First-principles data

* amorphous oxide with a metal composition of In:Ga:Zn = 1:2:1, Ga atom (bonded to 4 O; to 5 O without the defect; 2.07 Å from the defect) at an O vacancy holding two H (charge +2; as one H on metal and a hydroxyl; the missing O was bonded to 2 In, 1 Ga and 1 Zn; nearest metals Zn at 2.0 Å, Ga at 2.1 Å, In at 2.5 Å, In at 2.9 Å and Ga at 3.2 Å): r²SCAN (remark: not checked against measurements; a learned potential made the glass; without the cell's charged background, about 0.2 eV higher per unit of positive charge; with the core hole its sign may differ) Ga 1s binding energy shift without final-state effects, relative to the Ga average in the defect-free film 0.35 eV, initial-state Ga 1s core-level binding energy shift relative to the same atom in the defect-free structure 0.10 eV
* gaseous Co(OAc)2, name: bis(acetato)cobalt: ωB97M-V//ωB97X-D3(BJ) spin degeneracy of the electronic ground state 4
* amorphous oxide with a metal composition of In:Ga:Zn = 2:1:3, O atom (bonded to 4 Zn; to 1 In and 3 Zn without the defect; 3.98 Å from the defect) at an O vacancy holding one H (charge +1; as H on metal; the missing O was bonded to 1 In and 2 Zn; nearest metals Zn at 2.0 Å, Zn at 2.2 Å, In at 2.5 Å, Zn at 3.0 Å and In at 3.1 Å): LAK on r2SCAN geometries (remark: such values missed their lab check; a learned potential made the glass) C_Q(¹⁷O) 3.40 MHz
* gaseous InMeI, name: iodo(methyl)indium: binary-encounter-Bethe (BEB) theory on Hartree-Fock orbitals with an ωB97M-V threshold (remark: not checked against measurements) total electron-impact ionization cross section at 50 eV 12.5 Å², total electron-impact ionization cross section at 70 eV 12.6 Å², total electron-impact ionization cross section at 100 eV 11.8 Å², total electron-impact ionization cross section at 200 eV 9.03 Å², total electron-impact ionization cross section at 500 eV 5.24 Å², total electron-impact ionization cross section at 1000 eV 3.18 Å²
* NiAl in Pm3̄m, cubic, ledge along [011] on the (100) surface terminated by the Al layer, unreconstructed, one layer high, from the vicinal (3 -1 1) surface with terraces 6.1 Å wide, third lowest-energy edge termination in PBEsol at midway chemical potentials, whose least coordinated atom is Al with 4 neighbours, with 1 more Al atom per period than the crystal and its terraces would have: LDA on rescaled PBEsol geometries (remark: such dipoles came out smaller than the few measured ones) dipole moment per step-edge period μ_step (positive for a work function decrease) -0.255 D
* the reaction CHNH2* → CNH2* + H* on Ru/Si-terminated CsCl-type RuSi(110): rev-vdW-DF2 (remark: not checked against measurements) ΔE_rxn (species adsorbed separately) 0.06 eV
* polar orthorhombic (Pca21) Hf0.5Zr0.5O2 with Lu on 6.25% of the cation sites and compensating vacancies on 1.56% of the O sites, (001) film at +2% biaxial strain, one quasi-random Hf15Zr15Lu2O63 cell, single domain, axis 1 the long one and 3 along the polarization as counted from fluorite: r2SCAN+rVV10 (remark: not checked against measurements) e33 -1.92 C m⁻², e31 -2.53 C m⁻², e32 -1.78 C m⁻², e15 -0.47 C m⁻², e24 0.48 C m⁻²
* otherwise H-passivated Si(001)-(2×1) surface, band of the bend of GeH bonded to Ge and two Si (2 modes per cell) at the reacting site after the step SiH3CH3(g) → SiH2CH3* + H* (at the two atoms of one dimer (bare Ge and bare Ge)), computational cell 2.4 nm² in area: r2SCAN+rVV10 (remark: the product may have lower forms) intensity-weighted band center in the harmonic approximation 567 cm-1, harmonic frequency with H replaced by D 405 cm-1